Calculated properties

SiH₂I₂(ads) → SiHI₂(ads) + H(ads) on Mo₃Si(110) (Si termination, I precoverage 5.9 nm⁻²) (A = 1.35 nm²) was studied in optB88-vdW//rev-vdW-DF2 (remark: the same calculation in rev-vdW-DF2 missed its lab check on clean surfaces' barriers; the layer rearranges into a higher form than its reference, and a lower one may exist; any barrier to entering the layer is left out), where its energy of the transition state relative to the gas-phase reactant equals 0.68 eV. Within RPBE//rev-vdW-DF2, cleavage of SiH₃Cl* into SiH₃* and Cl* on CsCl-structured RuSi(110) with Ru/Si termination and 12.3 preadsorbed F per nm² (A = 0.97 nm²) (remark: the layer has a lower arrangement that the search missed; the barrier may be far too high, as the path may not begin at the reactant's lowest pose; the surface itself rearranges; counts from the reactant's rearranged layer; the top may be too high, as its layer is in a higher form than the reactant's; may include a further rebuilding of the surface; only an estimate, as no saddle converged) is found to have an energy of the transition state relative to the gas-phase reactant of 2.48 eV. the reaction Co(iPr-dad)2* → Co(iPr-dad)* + iPr-dad* on Co/Si-terminated CoSi(100) precovered with 3.8 I per nm² (1.56 nm² cell, iPr-dad: 1,4-diisopropyl-1,4-diazabutadiene) was studied in RPBE//rev-vdW-DF2 (remark: the barrier may be too high, as the path starts above the reactants' lowest state; the search may have missed a lower arrangement of the layer; a lower path may have been missed; any barrier to entering the layer is left out; DFT didn't follow the whole path), where its energy of the transition state relative to the gas-phase reactant equals 2.89 eV. Within RPBE//rev-vdW-DF2, the dissociation of adsorbed HCOOH to adsorbed COOH and H on Ir(111) with 1.9 preadsorbed acetylacetonate ligands per nm² (1.61 nm² cell, acac: acetylacetonate) (remark: any barrier to entering the layer is left out) is found to have an energy of the transition state relative to the gas-phase reactant of 0.91 eV. the reaction SiH2Cl2* → SiH2Cl* + Cl* on Ni/Si-terminated NiSi(111) precovered with 1.7 CH2CHCH2 per nm² (1.16 nm² cell) was studied in r²SCAN+rVV10//rev-vdW-DF2 (remark: the same calculation in rev-vdW-DF2 missed its lab check on clean surfaces' barriers; any barrier to entering the layer is left out; the saddle is mainly another motion than the bond's breaking), where its energy of the transition state relative to the gas-phase reactant equals -0.44 eV. Within RPBE//rev-vdW-DF2, Rh(CH₂CHCH₂)(CO)₂* → Rh(CH₂CHCH)(CO)₂* + H* on Al/Rh-terminated RhAl(110) with 4.0 preadsorbed C₂H₅ per nm² (A = 1.01 nm²) (remark: the barrier may be too high, as the path starts above the reactants' lowest state; the layer rearranges into a higher form than its reference, and a lower one may exist) is found to have an energy of the transition state relative to the gas-phase reactant of 2.02 eV and an energy of the transition state less that on the clean surface, both relative to the gas of 2.14 eV. the reaction Rh(C2H4)2(Cp)* → Rh(C2H4)(Cp)* + C2H4* on Rh(211) precovered with 7.9 NH per nm² (A = 1.78 nm²) was studied in r²SCAN+rVV10//rev-vdW-DF2 (remark: the same calculation in rev-vdW-DF2 missed its lab check on clean surfaces' barriers; the layer rearranges into a higher form than its reference, and a lower one may exist; any barrier to entering the layer is left out; the slab's lower magnetic state isn't used), where its energy of the transition state relative to the gas-phase reactant equals -0.46 eV. Within rev-vdW-DF2, the bond-breaking step SiH₄* → SiH₃* + H* on fluorine-precovered molybdenum (321), 10.8 F nm⁻² (A = 1.11 nm²) (remark: this method missed its lab check on clean surfaces' barriers; the saddle has no imaginary mode on a rigid slab; the layer rearranges into a higher form than its reference, and a lower one may exist) is found to have an energy of the transition state relative to the gas-phase reactant of -0.65 eV. Within rev-vdW-DF2, the reaction Ru(EtCp)2* → Ru(cyclo[C(CHCH3)CHCHCHCH])(EtCp)* + H* on Al-terminated RuAl(100) precovered with 1.9 CH3CH(CH2)CH3 per nm² (A = 1.61 nm²) (remark: this method missed its lab check on clean surfaces' barriers; any barrier to entering the layer is left out) is found to have an energy of the transition state relative to the gas-phase reactant of 0.09 eV. the reaction PtCl2(CO)2* → PtCl2(CO)* + CO* on Si-terminated PtSi(011) (axes b < a < c) precovered with 15.8 Si per nm² (A = 1.58 nm²) was studied in optB88-vdW//rev-vdW-DF2 (remark: the same calculation in rev-vdW-DF2 missed its lab check on clean surfaces' barriers; the search may have missed a lower arrangement of the layer; only an estimate, as no saddle converged), where its energy of the transition state relative to the gas-phase reactant equals -1.21 eV. the elementary step *SiI₃OCH(CH₃)₂ → *SiI₂OCH(CH₃)₂ + *I on the Si/Ti-terminated (131) facet of TiSi₂ (C54 structure, a < b < c) was studied in rev-vdW-DF2 (remark: this method missed its lab check; it probably has a faster way to split), where its energy of the transition state relative to the gas-phase reactant equals -2.92 eV. the reaction Ru(chd)(CO)₃* → Ru(cyclo[CH₂CHCHCHCHCH])(CO)₃* + H* on Ru(101̄5) precovered with 5.9 CO per nm² (1.69 nm² cell, chd: 1,3-cyclohexadiene) was studied in rev-vdW-DF2 (remark: this method missed its lab check on clean surfaces' barriers; the barrier may be far too high, as the path may not begin at the reactant's lowest pose; any barrier to entering the layer is left out), where its energy of the transition state relative to the gas-phase reactant equals -2.24 eV. Within optB88-vdW//rev-vdW-DF2, the reaction AlCl3* → AlCl2* + Cl* on Al-terminated Al3Ti(110) precovered with 17.1 Al per nm² (1.4 nm² cell) (remark: the same calculation in rev-vdW-DF2 missed its lab check on clean surfaces' barriers) is found to have an energy of the transition state relative to the gas-phase reactant of -1.13 eV and an energy of the transition state less that on the clean surface, both relative to the gas of 0.67 eV. the reaction Mo(C6H6)2* → Mo(cyclo[CCHCHCHCHCH])(C6H6)* + H* on Si-terminated tetragonal MoSi2(112) precovered with 6.1 Cl per nm² (A = 1.65 nm²) was studied in rev-vdW-DF2 (remark: this method missed its lab check on clean surfaces' barriers; the surface itself rearranges; the layer rearranges into a higher form than its reference, and a lower one may exist; the search may have missed a lower arrangement of the layer; may include a further rebuilding of the surface; any barrier to entering the layer is left out; only an estimate, as no saddle converged), where its energy of the transition state relative to the gas-phase reactant equals 0.01 eV. Within RPBE//rev-vdW-DF2, the reaction HCl* → Cl* + H* on Al-terminated γ-TiAl(110) precovered with 11.0 Cl per nm² (A = 1.37 nm²) (remark: the layer has a lower arrangement that the search missed; the surface itself rearranges; counts from the reactant's rearranged layer; the top may be too high, as its layer is in a higher form than the reactant's; may include a further rebuilding of the surface; the layer is metastable) is found to have an energy of the transition state relative to the gas-phase reactant of 3.20 eV and an energy of the transition state less that on the clean surface, both relative to the gas of 3.05 eV. the reaction W((CH3)3CN)2(N(CH3)2)2* → W(CH3C(CH2)(CH3)N)((CH3)3CN)(N(CH3)2)2* + H* on Si-terminated tetragonal WSi2(112) was studied in rev-vdW-DF2 (remark: this method missed its lab check), where its energy of the transition state relative to the gas-phase reactant equals -1.39 eV. SiH₃Cl(ads) → SiH₂Cl(ads) + H(ads) on TaSi₂(101̄2) (Si termination, Cl precoverage 9.2 nm⁻²) (A = 1.53 nm²) was studied in r²SCAN+rVV10//rev-vdW-DF2 (remark: the same calculation in rev-vdW-DF2 missed its lab check on clean surfaces' barriers; the layer has a lower arrangement that the search missed; the barrier may be too high, as the path starts above the reactants' lowest state; the surface itself rearranges; counts from the reactant's rearranged layer; the top may be too high, as its layer is in a higher form than the reactant's; may include a further rebuilding of the surface; the layer is metastable), where its energy of the transition state relative to the gas-phase reactant equals 1.41 eV. Within rev-vdW-DF2, the reaction Co(tmeda)Cl2* → Co(CH3N(CH3)CH2CHN(CH3)CH3)Cl2* + H* on Si-terminated CoSi2(111) precovered with 6.1 Co per nm² (1.49 nm² cell, tmeda: tetramethylethylenediamine) (remark: this method missed its lab check on clean surfaces' barriers; the barrier may be too high, as the path starts above the reactants' lowest state) is found to have an energy of the transition state relative to the gas-phase reactant of -1.34 eV. Within rev-vdW-DF2, the reaction HF* → F* + H* on Si-terminated MnP-type RhSi(011) (axes b < a < c) precovered with 17.7 F per nm² (1.58 nm² cell) (remark: this method missed its lab check on clean surfaces' barriers; the layer has a lower arrangement that the search missed; the surface itself rearranges; the layer rearranges into a lower form than its reference; may include a further rebuilding of the surface; only an estimate, as no saddle converged; a reactant or product has no intact minimum) is found to have an energy of the transition state relative to the gas-phase reactant of 0.90 eV.